orthorhombic NiFe2 (space group Cmcm), (001) facet, 6.8 Å thick film / DFT-PBEsol / work function φ 4.50 eV
hexagonal SnY2N (space group P63/mmc), carbon atom occupying a nitrogen lattice site, 1 in every 8 substituted / DFT-PBEsol / substitutional energy 2.55 eV
tetragonal Bi2CoHf4 (space group I4/mcm) / r2SCAN+rVV10 / near-Fermi-level density of states (DOS, window half-width ≈ 0.4 eV) 0.669 states/eV per atom
Pt3Si (space group Pnma), Sn substituting for Si, 1 in 8 / DFT-HSE06 / substitutional energy 1.41 eV
rhombohedral Sr2SbBr (space group R-3m), (11-20) facet, 4.7 Å thick film / DFT-PBEsol / conduction band minimum below the vacuum level 2.63 eV
triclinic Zn3As2O8 (space group P-1) / DD-r2SCANH / calculated electronic band gap 5.58 eV
InGa2AlAs4 (space group I-4), neutral In interstitial, 40-atom cell / DFT-r2SCAN / maximum atomic displacement in the host lattice 1.485 angstrom
tetragonal AuNb7 (space group P4/mmm), neutral gold-on-niobium antisite (site 2 of 3), 32-atom cell, Au-rich growth conditions / DFT-r2SCAN / defect formation energy 0.32 eV